First-principles data

r2SCAN on HSE06 geometries gives F_O-Zn_Al in alpha-aluminum(III) oxide (No. 167) (charge -1, spin 1/2, about C1 symmetry, nucleus: Al with 5 O at 1.81 to 2.02 Å and 1 F at 2.10 Å, 2.84 Å from the atom with the most spin) (remark: this charge is never the stable one; the isotropic part lacks core polarization) an isotropic hyperfine parameter a for ²⁷Al of 51.4 MHz and a b(²⁷Al) = (A_∥ − A_iso)/2 of 3.61 MHz.
r2SCAN+rVV10//rev-vdW-DF2 predicts that AlCl3* dissociating to AlCl2* + Cl* on Al/Cu-terminated θ-CuAl2(101) (remark: the same calculation in rev-vdW-DF2 missed its lab check) has a transition-state energy relative to the adsorbed reactant of 0.05 eV and an E_TS − E(gas-phase reactant) of -1.73 eV.
PBE0-D3(BJ)/SMD//B3LYP-D4 predicts that the aqueous cleavage of the Si-O bond of Si(CF3)(OH)2-OSiH3 (a cluster model of a low-k film or a silane's monolayer) by water (helped by H3PO4) (3 further explicit waters, etchant at 1 mol/L, associative path) (remark: this method missed its lab check; the change with temperature is unreliable) has a log10(k_Eyring/s⁻¹) per bond at 80 °C with 1 mol/L etchant of 3.2 and a log10(k_Eyring/s⁻¹) per bond at 160 °C with 1 mol/L etchant of 2.7.
r2SCAN+rVV10 gives a surface Hf atom (bonded to 4 F and 4 O; 2.3 Å below the adsorbate-free surface's top heavy atom) beside intact adsorbed N2H4 on fluorinated m-HfO2(-111) at a coverage of 18.3 F atoms nm⁻² (surface concentration Γ = 0.76 nm⁻²) (remark: the surface is metastable, as it has a lower form; a bond of the surface opens) a minimum bond distance r_min(Hf–F) of 1.94 Å, a distance from Hf to its farthest bonded F neighbor of 2.25 Å, a minimum bond distance r_min(Hf–O) of 2.06 Å and a distance from Hf to its farthest bonded O neighbor of 2.31 Å.
binary-encounter-Bethe (BEB) theory on G0W0 levels//ωB97X-D3(BJ) gives gaseous Ir(C5Me5)(cod) (name: (1,5-cyclooctadiene)(pentamethylcyclopentadienyl)iridium) (remark: not checked against measurements) a total electron-impact ionization cross section Q_ion(50 eV) of 56.7 Å², a total electron-impact ionization cross section Q_ion(70 eV) of 58.9 Å², a total electron-impact ionization cross section Q_ion(100 eV) of 56.5 Å², a total electron-impact ionization cross section Q_ion(200 eV) of 44.1 Å², a total electron-impact ionization cross section Q_ion(500 eV) of 25.5 Å² and a total electron-impact ionization cross section Q_ion(1000 eV) of 15.4 Å².
harmonic transition-state theory on RPBE//rev-vdW-DF2 gives CH4(ads) → CH3(ads) + H(ads) on NbSi2(10-12) (Si termination, Cl precoverage 3.9 nm⁻²) (periodic surface cell of 1.53 square nanometres) a log10(k_f/s⁻¹) at 200 °C of -5.9, a log10(k_f/s⁻¹) at 300 °C of -3.2, a log10(k_f/s⁻¹) at 400 °C of -1.2, a common logarithm of the rate constant of the back reaction in s⁻¹ per site, at 300 °C and unit coverages of -1.4 and a decadic logarithm of the reactive sticking coefficient at 300 °C in the absence of blocking by the layer of -16.5.
rev-vdW-DF2 gives an ordered monolayer of the carboxylic acid C12H24O3 (R-COOH → RCOO* + ½ H2, R = 11-hydroxyundecyl) on bare Ir(111) (4.49 molecules per nm², 2 per cell) (remark: this kind of calculation missed its lab check; such tilts were far too large) a tail tilt ⟨θ⟩ from the surface normal of 41 °.
HISS gives the N_i defect in hafnium zirconate (No. 7) (M_tot = 1 μ_B at q = +4, M_tot = 0 μ_B at q = +3, metastable state at q = +3) (remark: one charge is never the lowest (negative U); an unsure charge correction; such values missed their lab check) a relaxation energy in charge state +4, from the equilibrium geometry of charge state +3 of 1.82 eV, a Huang–Rhys factor in charge state +4, starting from the geometry of charge state +3 of 47, an effective phonon energy ħΩ in charge state +4, along the +4/+3 configuration coordinate of 35 meV, a relaxation energy in charge state +3, from the equilibrium geometry of charge state +4 of 2.08 eV, a Huang–Rhys factor in charge state +3, starting from the geometry of charge state +4 of 46 and an effective phonon energy ħΩ in charge state +3, along the +4/+3 configuration coordinate of 43 meV.
HSE06-D3(BJ)//r2SCAN+rVV10 predicts that the reaction O-H* + Sn(NMe2)4 → O-Sn(NMe2)3* + HNMe2 (first ligand exchange) on hydroxylated monoclinic-phase ZrO2(-111) at 4.5 bridging OH per nm² (computational cell spanning 1.33 nm^2) (remark: r2SCAN+rVV10 missed its lab check on barriers; the path ends above the lowest product, and the step's own rise may be far lower) has an effective barrier with desorption included (largest climb from any state to a later one along the reaction path) of 0.41 eV.
HSE06 gives O_N-Zr_Al in w-aluminium nitride (charge 0, spin 1, about Cs symmetry, nucleus: Al with 4 N at 1.87 to 1.91 Å, 2.9 Å from the atom with the most spin, mean of 2 alike) (remark: the ground state is unsure; the isotropic part lacks core polarization) a ²⁷Al principal hyperfine constant A_ii (smallest in magnitude) of 5.59 MHz, a ²⁷Al principal hyperfine constant A_ii (middle in magnitude) of 5.67 MHz and a largest-magnitude principal component of A(²⁷Al) of 7.67 MHz.
r2SCAN+rVV10 gives the reaction 1/2 F2(g) → F(surface) on initially bare Pd(111), after adsorbing 5.1 F per nm² (0.79 nm² cell) (remark: this method missed its lab check; its electronic state is in doubt; r2SCAN+rVV10's magnetism here may be an artefact) an avg. reaction energy, zero to current coverage of -2.45 eV and an average reaction energy from 3.8 per nm² to this coverage of -2.25 eV.
r2SCAN gives the Bi_Si defect in cobalt disilicide (No. 225) (chemical-potential range limited by precipitation of the pure elements or by vacancies forming spontaneously, without other compounds as competing phases) (remark: not checked against measurements) a dissolution energy of Bi from bulk Bi (Co-rich) of 2.85 eV and a dissolution energy of Bi from bulk Bi (Si-rich) of 3.46 eV.
LAK ΔSCF on r2SCAN geometries gives an O atom (neighbours Zn at 1.96 Å (which has 4 O), Zn at 1.96 Å (4 O), Zn at 2.01 Å (4 O), Zn at 2.02 Å (4 O)) in amorphous Ga-Zn mixed oxide with a molar Ga-to-Zn ratio of 1:5 (undefected host, quenched structure no. 7) (remark: not checked against measurements; a learned potential made the glass) an O 1s binding energy relative to the average for oxygen in the defect-free film of -0.53 eV.
HSE06 gives V_O near the a-Al2O3/a-SiO2 interface (6.1 Å into the amorphous SiO2 from interface 1, total charge 0, reaction: among the atoms of Si-Si + a free H atom, a step that forms Si-H) (remark: one path at one site in one model; not checked against measurements) a ΔE_IS vs. the neutral site and an isolated H atom of 0.02 eV and an E_fin relative to the isolated neutral site and a free H atom of -3.37 eV.
rev-vdW-DF2 gives surface-bound PH3 on (10-11)-oriented hexagonal MoSi2 with silicon termination (remark: this method missed its lab check on binding energies) a harmonic-oscillator adsorption free energy at 10 Pa, 200 °C of 0.24 eV, a harmonic-oscillator adsorption free energy at 10 Pa, 300 °C of 0.49 eV and a harmonic-oscillator adsorption free energy at 10 Pa, 400 °C of 0.73 eV.
B3LYP-D4/C-PCM gives the second transition state in the aqueous cleavage of the Si-O bond of SiF-O at a corner of the cube Si8O12, whose other corners bear H (a cluster model of SiO2) by HF (3 further explicit waters, etchant at 1 mol/L, associative path; at this point: H transfer) a d(Si–O) for the bond to the leaving group of 1.929 Å and an absolute value of the imaginary frequency of 266 cm⁻¹.
r2SCAN on r2SCAN+rVV10 geometries gives a t-Hf0.5Zr0.5O2 (101) slab in vacuum (P42/nmc, 6 cation layers) (indexed on a 3.6 × 3.6 × 5.2 Å cell, Hf and Zr in alternate planes, 1×2 cell, bare, doped with 2 Y for Hf and 1 O vacancy per 90 Å² cell, dopants in the outermost cation layer at the face with the lower vacuum level before doping) (remark: not checked against measurements; the doped film is only metastable) a dopant solution energy (bixbyite Y2O3 consumed, monoclinic HfO2 formed) of -1.021 eV per Y and a vacuum-level step of the doped film minus that of the undoped film (each as the originally higher-level face minus the other) of 0.38 eV.
TASK predicts that an As vacancy near the interface of pseudomorphic In0.5Ga0.5As on InP(001) (6.6 Å into the In0.5Ga0.5As from interface 1, at a site bonded to 2 Ga + 2 In) (remark: one site in one model; not converged with the cell's size; the same calculation in HSE06 missed its lab check) has an energy of the +1/-1 transition level relative to the valence-band edge of In0.5Ga0.5As of 0.68 eV.
harmonic transition-state theory on RPBE//rev-vdW-DF2 gives the reaction Ru(EtCp)2* → Ru(EtCp)* + (EtCp)* on Al/Ru-terminated RuAl(110) (remark: the saddle is mainly another motion than the bond's breaking; the reactant is unbound in this method, so this means little) a log10(k_f/s⁻¹) at 200 °C of -9.4, a log10(k_f/s⁻¹) at 300 °C of -5.5 and a log10(k_f/s⁻¹) at 400 °C of -2.7.
RPBE//rev-vdW-DF2 predicts that the reaction MoCp(CO)2(NO)* → Mo(CO)2(NO)* + (Cp)* on Mo(110) precovered with 9.1 NH per nm² (1.75 nm² cell) (remark: the layer has a lower arrangement that the search missed; the layer rearranges into a higher form than its reference, and a lower one may exist; a lower path may have been missed; DFT didn't follow the whole path) has a transition-state energy relative to the adsorbed reactant of 4.17 eV and an E_TS − E(gas-phase reactant) of 2.01 eV.
LAK on r2SCAN geometries predicts that an O atom (bonded to 4 In; 3.75 Å from the defect) at interstitial H (charge -1; as a hydroxyl; nearest metals Zn at 2.6 Å, In at 2.7 Å, In at 3.0 Å, In at 3.1 Å and In at 3.1 Å) in amorphous In-Ga-Zn-O (In:Ga:Zn = 2:1:1) (remark: such values missed their lab check; a learned potential made the glass; metals trap two of the electrons, and in HSE06 such forms are almost never as stable as charge +1; includes a lasting rearrangement of the glass) has a ¹⁷O quadrupole coupling C_Q (eQV_zz/h) of 1.23 MHz.
HSE06 on r2SCAN geometries predicts that an O atom (bonded to 3 Ga; 2.68 Å from the defect) (the higher in coupling of 2 such) at an O vacancy holding two H (charge 0; as two H on metals; the missing O was bonded to 3 Ga; nearest metals Ga at 1.9 Å, Ga at 2.0 Å, Ga at 2.1 Å, Ga at 3.7 Å and Ga at 3.9 Å) in amorphous In-Ga mixed oxide with a molar In-to-Ga ratio of 1:5 (remark: such values missed their lab check; a learned potential made the glass) has a ¹⁷O quadrupole coupling C_Q (eQV_zz/h) of 5.42 MHz.
PBE0-D3(BJ)//ωB97X-D3(BJ) gives the gas-phase ligand exchange Cu(acac)2 + AlI3 → Cu(acac)I + Al(acac)I2 (acac: acetylacetonate) (remark: not checked against measurements) an enthalpy change from reactants to products at 298 K of -144.5 kJ/mol.
HSE06 gives Sr on Ga's site in wurtzite GaN (P63mc) (charge 0, spin 1/2, about Cs symmetry, nucleus: Ga with 4 N at 1.93 to 1.95 Å, 4.61 Å from the atom with the most spin, mean of 2 alike) (remark: rough, as it's sensitive to the k-mesh; the isotropic part lacks core polarization) a smallest-magnitude principal value of the ⁶⁹Ga hyperfine tensor of 3.93 MHz, an intermediate-magnitude principal value of the ⁶⁹Ga hyperfine tensor of -5.30 MHz and a ⁶⁹Ga principal hyperfine coupling constant (largest in magnitude) of -5.46 MHz.
DD-RSH-CAM predicts that Br on O's site in PbZrO3 (Pbam) (on the 4f site with 2 Zr neighbours at a mean 2.05 Å) (remark: this charge state isn't settled) has a d_min(Br–Zr), q = +1 of 2.57 Å, an off-center displacement of Br (charge state +1) of 0.09 Å, a d_min(Br–Zr), q = -1 of 2.61 Å and an off-center displacement of Br (charge state -1) of 0.14 Å.
harmonic transition-state theory on RPBE//rev-vdW-DF2 gives the reaction Rh(EtCp)(chd)* → Rh(chd)* + (EtCp)* on Rh(111) precovered with 1.3 (EtCp) per nm² (1.57 nm² cell, chd: 1,3-cyclohexadiene) (remark: the path may rise further; only an estimate, as no saddle converged; may be too fast, as any rise to the separated fragments isn't counted; the reactant is unbound in this method, so this means little) a log10(k_f/s⁻¹) at 200 °C of 4.0, a log10(k_f/s⁻¹) at 300 °C of 5.4 and a log10(k_f/s⁻¹) at 400 °C of 6.4.
r2SCAN on HSE06 geometries predicts that S_C-O_i in 4H-carborundum (4H polytype, charge +1, spin 1/2, on the quasi-cubic site of C, about C1 symmetry, nucleus: C with 3 Si at 1.80 to 1.90 Å, with the most spin) (remark: this charge is never the stable one; in a test radical the isotropic part was over 25% off the all-electron value) has an isotropic ¹³C hyperfine coupling constant of 123 MHz and a dipolar ¹³C hyperfine coupling constant T (A∥ = a_iso + 2T) of 60.2 MHz.
r2SCAN predicts that a Ga atom (bonded to 4 O; 3.32 Å from the defect) at interstitial H (charge -1; as H on metal; nearest metals In at 1.8 Å, In at 2.1 Å, In at 3.1 Å, Ga at 3.3 Å and Ga at 3.3 Å) in amorphous In-Ga mixed oxide with a molar In-to-Ga ratio of 1:1 (remark: such values missed their lab check; a learned potential made the glass; usually not the lowest form at this charge; includes a lasting rearrangement of the glass) has a ⁷¹Ga quadrupole coupling constant (C_Q) of -8.5 MHz and an asymmetry η_Q of the quadrupole coupling tensor of 0.70.
rev-vdW-DF2//r2SCAN+rVV10 predicts that the reaction Hf* + 4 F* + 4 C2H6(g) → Hf(C2H5)4(g) + 4 HF(g) at the added Hf atom (originally bonded to 6 F) on HfF4(100) with one added HfF4 unit (1.52 nm² cell) (remark: r2SCAN+rVV10 missed its lab check on which materials etch) has an overall ΔE per removed atom of 11.28 eV.
TASK gives a Si dangling bond (backed by two Si and one O) with added O near the interface of HfO2/SiO2 on Si(001) (0.6 Å beneath the top (001) surface of Si in contact with SiO2, interface 1) (remark: one site in one model; a lower structure may be missing; the passivant also bonds to other atoms; the defect moves or rebonds away from this site; the same calculation in HSE06 missed its lab check) a defect level (+1/-1) above E_V of silicon of 0.63 eV.
r2SCAN-D4/SMD//B3LYP-D4 predicts that the aqueous cleavage of the Ga-O bond of Ga(OH)2(H2O)-OZn(OH)(H2O)2 (a cluster model of an oxide of In, Ga, Zn or Sn, such as IGZO or ITO) by HF2⁻ (extra explicit waters: 3, etchant: 1 M, path: new group binds to the metal first) (remark: this method missed its lab check; includes the metal's uptake of water; the metal may hold too few waters; forms with a further bridge, which can be much lower, were left out) has a G(product complex) − G(separated reactants) at 25 °C of -23.9 kJ/mol.
PBEsol predicts that an ordered alloy with Li substituting for 1 of 16 Cu atoms in copper (No. 225) (charge-neutral Cu15Li supercell (Im-3m) under uniaxial tensile stress along [110]) has a true stress in tension at 1% strain of 1.37 GPa, a true stress in tension at 2.5% strain of 3.02 GPa, a true stress in tension at 5% strain of 4.77 GPa, a true stress in tension at 6.2% strain of 5.16 GPa, a true stress in tension at 7.5% strain of 5.27 GPa and a true stress in tension at 8.8% strain of 5.10 GPa.